First-principles data

1. Fr3As [No. 194], neutral arsenic self-interstitial (As_i), As-rich case, periodic cell with 24 atoms: HSE06 (remark: doubtful: it includes the strain energy of another functional's geometry) ΔEf 1.8 eV
2. MnIn2GeO6 [R3], neutral In vacancy (site 2 of 2), 40-atom cell: PBEsol density of states within about 0.4 eV of the Fermi energy 0.145 states/eV per atom, spin polarisation in the vicinity of the Fermi level 98.05 %, net spin magnetic moment per cell 16.99 μB, max. atomic spin moment ms 4.132 μB
3. Al2B2Sb3As [No. 8]: r2SCAN+rVV10 calculated VBM–CBM gap 0.0 eV
4. YZr2Pt9 [No. 123], hafnium substituting for zirconium (HfZr), on 1 of 4 sublattice sites: HISS density of states within about 0.4 eV of the Fermi energy 0.272 states/eV per atom
5. U2AsN2 [No. 164], (11-20) facet, 3.8 Å thick: PBEsol mean nearest-neighbor separation 2.239 angstrom, film thickness measured between the outermost atomic centers 2.066 angstrom, shortest interatomic contact 2.093 angstrom
6. RbLiRhF6 [No. 149], (11-20) facet, 5.3 Å thick: r2SCAN γ_surf 0.7 J/m2
7. ordered Mg0.75Zn0.25Au [No. 123], (110) facet, 4.6 Å thick: PBEsol calculated VBM–CBM gap 0.0 eV
8. Ru4BeSn7 [No. 8], pair in the middle configuration: HSE12s (remark: doubtful: it includes the strain energy of another functional's geometry) pair binding energy (negative = bound) -0.372 eV
9. NbWIr2 [Pmmm], neutral Ir-on-W antisite, 32-atom cell, from the pure elements: MS1 (remark: doubtful: it includes the strain energy of another functional's geometry) ΔEf -0.1 eV
10. Y2GaTe [No. 166], (10-10) facet, 9.3 Å thick: r2SCAN density of states within about 0.2 eV of the Fermi energy 0.837 states/eV per atom
11. AsSe2 [No. 5], 2D form, 1-layer: HSE06+D3 mean nearest-neighbor separation 2.362 angstrom, separation of the outermost nuclei along the surface normal 2.998 angstrom, unit-cell edge length a 4.296 angstrom, b-axis lattice constant 14.94 angstrom
12. TiSi7C8 [No. 8], neutral carbon-on-silicon antisite defect (CSi) (site 5 of 7), 64-atom supercell, elemental reference states: HSE06 ΔEf 4.0 eV
13. ZrTeS4, neutral Zr-on-Te antisite in a sheet, 36-atom cell: HISS calculated maximum bandgap in the neighbourhood of the Fermi energy 2.232 eV, calculated gap between the highest occupied and lowest unoccupied levels 2.232 eV
14. Mo2PtSe6 [No. 12]: vdW-DF2 (remark: doubtful: it includes the strain energy of another functional's geometry) formation energy from the elements -0.3 eV per atom
15. MgCd2Se2Te [No. 156], neutral tellurium self-interstitial (Te_i), 24-atom supercell, elemental reference states: SOGGA ΔEf 1.8 eV
16. MoPd5 [P-62m], (10-10) surface, 12.4 Å film: PBEsol density of states within about 0.2 eV of the Fermi energy 0.996 states/eV per atom
17. Y2CI2 [No. 166], 2D form, N = 2 layers: rVV10 electron affinity (EA) 4.7 eV
18. Si5C3 [No. 156], neutral vacancy on the carbon sublattice (VC) (site 2 of 3), 32 atoms/cell: r2SCAN avg. 1NN radial relaxation around the defect (+ outward, − inward) -0.275 angstrom, max. displacement of host atoms 1.204 angstrom
19. WAl5 [No. 182], yttrium substituting for tungsten (YW), on 1 of 8 sublattice sites: r2SCAN-L (remark: doubtful: it includes the strain energy of another functional's geometry) substitutional energy 1.5 eV
20. Al8C3N4 [R-3m], Mg substituting for Al (next to 3 C), 1 in 24: r2SCAN substitutional energy 3.1 eV
21. RhPdNiAl [No. 216], (110) facet, 6.3 Å thick: HSE12s (remark: doubtful: it includes the strain energy of another functional's geometry) γ_surf 0.8 J/m2
22. Hf2AlN MAX phase, neutral hydrogen interstitial (H_i), 32-atom supercell, elemental reference states: r2SCAN+SOC (remark: doubtful: it includes the strain energy of another functional's geometry) ΔEf -0.1 eV
23. RbNbCl6 [No. 166], (11-20) facet, 4.8 Å thick: HSE12s ionization potential 8.5 eV
24. Sn2Ge13Si [P3m1]: vdW-DF-cx calculated gap between the highest occupied and lowest unoccupied levels 0.000 eV